At the r2SCAN+rVV10 level, the Ti2ZrGeO8(100) surface (space group Cmm2) (9.7 Å slab) shows a surface energy γ of 1.20 J m-2.

According to HSE12s, Hf5ZrC3N3 (space group P3m1) has a density of states within about 0.4 eV of the Fermi energy of 0.186 states/eV per atom.

According to PBEsol+SOC, Bi at the Cd position (site 1 of 2) in Cd3MgTe4 (space group Amm2) (dopant: Bi, 16.7%) (remark: doubtful) has a net magnetic moment of the simulation cell (spin only) of 0.076 Bohr magnetons and a highest spin moment of any atom of 0.019 Bohr magnetons.

According to PBEsol+U, Gd2GeO5 (space group P21/c) has a highest spin moment of any atom of 6.850 Bohr magnetons.